DFT results

LDA run on tetragonal ordered Sc0.5In0.5N in P4/mmm, tetragonal finished: electron effective mass = 0.10 m_e
PBE run on GeZr2TiO8 in P-4m2 finished: electron effective mass = 0.40 m_e
LDA run on tetragonal RbCdScN2 in P-4m2, tetragonal finished: electron effective mass = 0.26 m_e
PBEsol run on rhombohedral ordered LiTa0.5Nb0.5O3 in R3, rhombohedral (remark: doubtful) finished: electron effective mass = 1.33 m_e
PBE run on rhombohedral ordered Cd0.5Zn0.5SnO3 in R3, rhombohedral, +3% shear strain between [11-20] and [0001] finished: electron effective mass = 0.16 m_e
PBE run on monoclinic SnWO5 in Pm, monoclinic finished: electron effective mass = 0.47 m_e
optB88-vdW run on tetragonal BaSr2Hf3O9 in P4/mmm, tetragonal finished: electron effective mass = 0.46 m_e
GLLB-SC run on cubic indium germanate in Fd-3m, cubic finished: electron effective mass = 0.26 m_e
PBE+U run on tetragonal ordered BaZr0.5Ti0.5O3 in P4/mmm, tetragonal, at 8 GPa finished: electron effective mass = 0.59 m_e
PBE run on AlB2N3 in Fmm2, at 1.5 GPa finished: electron effective mass = 0.47 m_e
RPBE run on orthorhombic RbBaI3 in Pnma, orthorhombic, on the lattice of RbPbI3 finished: electron effective mass = 0.77 m_e
PBEsol run on orthorhombic ordered Sn0.5Ge0.25Si0.25O2 in Cmm2, orthorhombic finished: electron effective mass = 0.23 m_e